Computed values

Crystal & Symmetry & Case & Method & Remark & Result \\
\hline
AlInSe3 & R3m & - & HSEsol & - & theoretical band gap 1.97 eV \\
triclinic C$_{17}$H$_{22}$B$_{10}$ & P$\bar{1}$ & at 2 GPa & rVV10 & doubtful: the cell isn't fully relaxed & hole mass (harmonic mean over directions) 3.019 m_e \\
triclinic C$_5$H$_4$N$_2$O$_3$Te$_2$ & P$\bar{1}$ & - & HSE06+D3(BJ) & - & theoretical band gap 2.69 eV \\
cubic Fe4 Mg1 Ti1 & F$\bar{4}$3m & +1% uniaxial strain parallel to [111] & r2SCAN+rVV10 & doubtful & volume 13.5 Å³/atom \\
monoclinic Cr2 Ta1 Ti4 W2 & C2/m & - & DFT (r2SCAN) & - & density of states within about 0.2 eV of the Fermi level 1.185 states/eV per atom \\
hexagonal As2 La2 Pd1 & P6$_3$/mmc & at 0.5 GPa & DFT (PBEsol) & - & density of states within about 0.2 eV of the Fermi level 0.232 states/eV per atom \\
trigonal ordered MoS$_{0.5}$Se$_{1.5}$ & P3m1 & (0001) in-plane biaxial strain of -3% & rev-vdW-DF2 & without LO-TO splitting & highest zone-center phonon frequency 436 cm-1 \\
trigonal Ca1 Cl6 Cs1 Sb1 & P312 & - & MS2 & - & mean electron effective mass 1.40 m_e \\
TiAu2Ag6 & C2/m & - & MACE-MPA-0 (machine-learned potential) & - & shear modulus (Hill average) 25.62 GPa; Young's modulus (Hill average) 70.25 GPa; Poisson's ratio (Hill average) 0.371; longitudinal speed of sound in a polycrystal 3.326 km/s; transverse speed of sound in a polycrystal 1.507 km/s; elastic Debye temperature 193.7 K \\
rhombohedral B3 Cr1 & R$\bar{3}$m & keeping the MoB$_3$ lattice & rSCAN & doubtful: the average over energy may be far from the value at the Fermi level itself, and can even change the other way & density of states within about 0.2 eV of the Fermi level 0.405 states/eV per atom \\
triclinic ordered Zr$_{0.5}$Ti$_{1.5}$B & P$\bar{1}$ & - & DFT (r2SCAN) & - & lattice constant a 5.527 Å; lattice constant b 5.527 Å; lattice constant c 6.225 Å; density 5.079 g/cm³; mean distance to the nearest neighbour 2.189 Å; shortest distance from Zr to its first shell of neighbours 2.475 Å \\
trigonal H6 Mg1 Sr2 & P$\bar{3}$m1 & +2% uniaxial strain parallel to [11$\bar{2}$0] & HSE06+BSE & - & refractive index at 589 nm with excitons 2.361 \\
MnNb2S4Se2 & P3m1 & spins ferromagnetic & rev-vdW-DF2 & doubtful: it includes the strain energy of another functional's geometry & formation energy -0.91 eV/atom \\
monoclinic Ba2 Mo1 O6 Sc1 & C2/m & keeping the Ca$_2$ScMoO$_6$ lattice & DFT (PBEsol) & - & mean distance to the nearest neighbour 2.082 Å; mean distance from the Ba site to its 5 nearest neighbours 2.755 Å \\
2H-InAgO2 & P63/mmc & - & r2SCAN-L & - & mean electron effective mass 0.30 m_e \\
orthorhombic As3 In5 N2 & Imm2 & - & hybrid DFT (HSE06) & - & theoretical band gap 0.00 eV \\